When HgPd2Se3 in No. 164 is calculated with r2SCAN meta-GGA, the mass density is 8.49 g cm⁻³, the energy relative to the most stable decomposition products is -23 meV per atom, the cohesive energy is 3.08 eV/atom and the N(EF) is 0.15 per eV per atom.

When SrPb2Sn2 in Cmcm is calculated with r2SCAN meta-GGA, the mass density is 8.02 g cm⁻³, the energy relative to the most stable decomposition products is 26 meV per atom, the cohesive energy is 3.13 eV/atom and the N(EF) is 0.48 per eV per atom.

We ran r2SCAN+rVV10 on cubic Ag2O and found that its mass density is 7.28 g cm⁻³, its energy relative to the most stable decomposition products is 29 meV per atom and its cohesive energy is 3.19 eV/atom. Experimentally, it has a density of 7.143 g/cm³ (cubic, 289.8 K) and a cohesive energy of 849.32 kJ/mol (298 K).

When RaNiSe3 in No. 194 is calculated with r2SCAN+rVV10, the mass density is 6.90 g cm⁻³, the cohesive energy is 3.96 eV/atom and the N(EF) is 0.241 per eV per atom.

We ran r2SCAN meta-GGA on Pt12Ga3Sb in No. 123 and found that its mass density is 18.08 g cm⁻³, its energy relative to the most stable decomposition products is 23 meV per atom, its cohesive energy is 5.35 eV/atom and its N(EF) is 0.44 per eV per atom.

When IrPt3Ag4As in No. 38 is calculated with r2SCAN+rVV10, the mass density is 14.61 g cm⁻³, the cohesive energy is 4.63 eV/atom and the N(EF) is 0.397 per eV per atom.

We ran r2SCAN+rVV10 on Cs2SnCl4 in No. 139 and found that its mass density is 3.37 g cm⁻³, its energy relative to the most stable decomposition products is 32 meV per atom and its cohesive energy is 3.34 eV/atom.

When SrTi2SnO6 in No. 155 is calculated with r2SCAN meta-GGA, the mass density is 5.54 g cm⁻³ and the cohesive energy is 6.05 eV/atom.

When SrIr2Ge2 in I4/mmm is calculated with r2SCAN+rVV10, the mass density is 10.93 g cm⁻³, the energy relative to the most stable decomposition products is -101 meV per atom, the cohesive energy is 5.77 eV/atom and the N(EF) is 0.24 per eV per atom.

We ran r2SCAN+rVV10 on MgMo3Te4I4 in R3m and found that its mass density is 6.25 g cm⁻³, its energy relative to the most stable decomposition products is 146 meV per atom and its cohesive energy is 3.39 eV/atom.

When TiNb2Cu in No. 129 is calculated with r2SCAN meta-GGA, the mass density is 7.65 g cm⁻³, the energy relative to the most stable decomposition products is 31 meV per atom, the cohesive energy is 5.40 eV/atom and the N(EF) is 1.24 per eV per atom.

We ran r2SCAN meta-GGA on MnCoAl2 in No. 123 and found that its mass density is 5.63 g cm⁻³, its energy relative to the most stable decomposition products is 20 meV per atom, its cohesive energy is 4.19 eV/atom and its N(EF) is 0.33 per eV per atom.

We ran r2SCAN meta-GGA on InH3 in No. 167 and found that its mass density is 4.07 g cm⁻³, its cohesive energy is 2.08 eV/atom and its N(EF) is 0.108 per eV per atom.

We ran r2SCAN meta-GGA on In2SeS in R3m and found that its mass density is 4.86 g cm⁻³, its energy relative to the most stable decomposition products is 7 meV per atom and its cohesive energy is 3.26 eV/atom.

We ran r2SCAN+D4 on WO2(SeO3) in No. 14 and found that its mass density is 5.90 g cm⁻³ and its energy relative to the most stable decomposition products is 33 meV per atom.

When ZnTlAlSiAs4 in I-4 is calculated with r2SCAN+rVV10, the mass density is 5.51 g cm⁻³, the energy relative to the most stable decomposition products is 49 meV per atom and the cohesive energy is 3.35 eV/atom.

When MgZn2S3 in Imm2 is calculated with r2SCAN+rVV10, the mass density is 3.41 g cm⁻³, the energy relative to the most stable decomposition products is 31 meV per atom and the cohesive energy is 3.59 eV/atom.

We ran r2SCAN meta-GGA on D019 Ti3Sn in No. 194 (no spin) and found that its mass density is 6.11 g cm⁻³, its cohesive energy is 4.64 eV/atom and its N(EF) is 1.074 per eV per atom. As measured, Ti3Sn (P63/mmc) has a density of 6 g/cm³.

When wakefieldite (YVO4) is calculated with r2SCAN+U, the mass density is 4.24 g cm⁻³ and the energy relative to the most stable decomposition products is -196 meV per atom. In experiments on it, the density is 4.25 g/cm³ (zircon, calculated from X-ray cell).

We ran r2SCAN meta-GGA on SrTi(BO3)2 in R-3 and found that its mass density is 3.73 g cm⁻³, its energy relative to the most stable decomposition products is 8 meV per atom and its cohesive energy is 6.64 eV/atom.

We ran r2SCAN meta-GGA on CaZn2Al2 in No. 139 and found that its mass density is 3.94 g cm⁻³, its energy relative to the most stable decomposition products is -36 meV per atom, its cohesive energy is 2.78 eV/atom and its N(EF) is 0.34 per eV per atom.

We ran r2SCAN meta-GGA on B2 WMo in Pm-3m and found that its mass density is 14.74 g cm⁻³, its energy relative to the most stable decomposition products is -5 meV per atom, its cohesive energy is 6.81 eV/atom and its N(EF) is 0.45 per eV per atom.

When Cu4Co3RhO8 in No. 166 is calculated with r2SCAN+U, the mass density is 6.66 g cm⁻³ and the energy relative to the most stable decomposition products is 12 meV per atom.

We ran r2SCAN+U on alpha-Ga2O3 and found that its mass density is 6.46 g cm⁻³. Experimentally, Ga2O3 (R-3c) has a density of 6.44 g/cm³ (corundum, calculated from unit cell).